Computed values

(Lu, F) co-doped anatase TiO<sub>2</sub> (1 Lu_Ti + 1 F_O in 16 f.u.), lowest arrangement found, stress-free, space group Pmm2, the ideal anatase cell's axes a ≤ b by LDA (remark: the same calculation in PBEsol on the r2SCAN+rVV10 structure missed its lab check) -> electronic contribution to the permittivity along a 6.35, b-axis optical permittivity 6.58, high-frequency relative permittivity parallel to the c axis 5.96